First-principles data

Calculations on wurtzite ZnTe (space group P63mc) with the study of doping limits (r2SCAN, against HSE06's band edges) yield an n-type pinning energy below the CBM of 0.42 eV and a p-type doping limit relative to the valence band maximum of -0.70 eV. With the study of doping limits (r2SCAN, against HSE06's band edges), we obtain for BaSrV4N8 (space group P-31m) an n-type pinning energy below the CBM of -0.55 eV, a p-type doping limit relative to the valence band maximum of 0.79 eV and a larger of the doping-limit offsets E_C − E_lim(n) and E_lim(p) − E_V of 0.79 eV. Calculations on orthorhombic Cu2CdSnTe2S2 (space group Fmm2, no. 42) with the study of doping limits (r2SCAN, against HSE06's band edges) yield an n-type pinning energy below the CBM of 0.07 eV, a p-type doping limit relative to the valence band maximum of -0.05 eV and a lesser of the p-type doping limit above E_V and the n-type doping limit below E_C of -0.05 eV. With the study of doping limits (r2SCAN, against HSE06's band edges), we obtain for monoclinic Sr2SiS4 (space group P21/m, no. 11) an n-type pinning energy below the CBM of 1.37 eV. Calculations on monoclinic K5BaTaP4 (space group Cc, no. 9) with the study of doping limits (r2SCAN, against HSE06's band edges) yield an n-type pinning energy below the CBM of 0.234 eV and a p-type doping limit relative to the valence band maximum of 0.12 eV. Calculations on α-Zn2V2O7 (space group C2/c) with the study of doping limits (r2SCAN, against HSE06's band edges) yield an n-type pinning energy below the CBM of -0.04 eV, a p-type doping limit relative to the valence band maximum of 1.47 eV and a lesser of the p-type doping limit above E_V and the n-type doping limit below E_C of -0.04 eV. Calculations on monoclinic AgMgInSe3 (space group Cm, no. 8) with the study of doping limits (r2SCAN+rVV10, against HSE06's band edges) yield an n-type pinning energy below the CBM of 0.02 eV, a p-type doping limit relative to the valence band maximum of 0.27 eV and a larger of the doping-limit offsets E_C − E_lim(n) and E_lim(p) − E_V of 0.27 eV. Calculations on trigonal CdZn4S5 (space group P3m1, no. 156) with the study of doping limits (r2SCAN, against HSE06's band edges) yield an n-type pinning energy below the CBM of 0.17 eV. Calculations on tetragonal Ga4SnSb2Te (space group I-42m, no. 121) with the study of doping limits (r2SCAN, against HSE06's band edges) yield an n-type pinning energy below the CBM of 0.365 eV and a p-type doping limit relative to the valence band maximum of 0.10 eV. With the study of doping limits (r2SCAN+rVV10, against HSE06's band edges), we obtain for monoclinic Rb3BP2 (space group C2/c, no. 15) an n-type pinning energy below the CBM of -0.17 eV. With the study of doping limits (r2SCAN+rVV10, against HSE06's band edges), we obtain for monoclinic Li2SrI4 (space group C2/m, no. 12) an n-type pinning energy below the CBM of 0.62 eV and a p-type doping limit relative to the valence band maximum of 0.56 eV. With the study of doping limits (r2SCAN, against HSE06's band edges), we obtain for tetragonal Ag2HgSiS4 (space group I-42m, no. 121) an n-type pinning energy below the CBM of 0.45 eV, a p-type doping limit relative to the valence band maximum of 0.35 eV and a larger of the doping-limit offsets E_C − E_lim(n) and E_lim(p) − E_V of 0.45 eV. Calculations on Al10Si2O19 (space group Cmc21) with the study of doping limits (r2SCAN, against HSE06's band edges) yield an n-type pinning energy below the CBM of 2.45 eV. Calculations on trigonal Tl2PbS2 (space group P-3m1, no. 164) with the study of doping limits (r2SCAN+rVV10, against HSE06's band edges) yield an n-type pinning energy below the CBM of -0.242 eV and a p-type doping limit relative to the valence band maximum of -0.80 eV. With the study of doping limits (r2SCAN+rVV10, against HSE06's band edges), we obtain for chalcopyrite magnesium germanium diarsenide an n-type pinning energy below the CBM of 0.17 eV and a p-type doping limit relative to the valence band maximum of 0.14 eV. With the study of doping limits (r2SCAN, against HSE06's band edges), we obtain for chalcopyrite copper gallium ditelluride an n-type pinning energy below the CBM of 0.61 eV, a p-type doping limit relative to the valence band maximum of -0.38 eV and a lesser of the p-type doping limit above E_V and the n-type doping limit below E_C of -0.38 eV. With the study of doping limits (r2SCAN+rVV10, against HSE06's band edges), we obtain for skutterudite Sn3Ir2Se3 an n-type pinning energy below the CBM of 0.45 eV and a p-type doping limit relative to the valence band maximum of -0.79 eV. Calculations on orthorhombic CON2S2 (space group P212121, no. 19) with the study of doping limits (r2SCAN+rVV10, against HSE06's band edges) yield an n-type pinning energy below the CBM of 1.04 eV and a p-type doping limit relative to the valence band maximum of 1.20 eV. Calculations on tetragonal Mg2Hg3S5 (space group I-4m2, no. 119) with the study of doping limits (r2SCAN+rVV10, against HSE06's band edges) yield an n-type pinning energy below the CBM of -0.35 eV, a p-type doping limit relative to the valence band maximum of 0.34 eV and a larger of the doping-limit offsets E_C − E_lim(n) and E_lim(p) − E_V of 0.34 eV. Calculations on monoclinic La2ICl5 (space group Pm, no. 6) with the study of doping limits (r2SCAN+rVV10, against HSE06's band edges) yield an n-type pinning energy below the CBM of -0.24 eV and a p-type doping limit relative to the valence band maximum of 1.09 eV. With the study of doping limits (r2SCAN+rVV10, against HSE06's band edges), we obtain for Mg4Te3Se (space group P-4m2) an n-type pinning energy below the CBM of -0.35 eV, a p-type doping limit relative to the valence band maximum of 0.33 eV and a larger of the doping-limit offsets E_C − E_lim(n) and E_lim(p) − E_V of 0.33 eV. Calculations on tetragonal ZnBeGe2N4 (space group I-4, no. 82) with the study of doping limits (r2SCAN, against HSE06's band edges) yield an n-type pinning energy below the CBM of 0.71 eV, a p-type doping limit relative to the valence band maximum of 1.41 eV and a lesser of the p-type doping limit above E_V and the n-type doping limit below E_C of 0.71 eV. With the study of doping limits (r2SCAN+rVV10, against HSE06's band edges), we obtain for tetragonal copper cadmium germanium selenide an n-type pinning energy below the CBM of 0.22 eV and a p-type doping limit relative to the valence band maximum of 0.07 eV. With the study of doping limits (r2SCAN+rVV10, against HSE06's band edges), we obtain for BaCaZnP2 (space group Cmc21) an n-type pinning energy below the CBM of -0.38 eV and a p-type doping limit relative to the valence band maximum of -0.33 eV.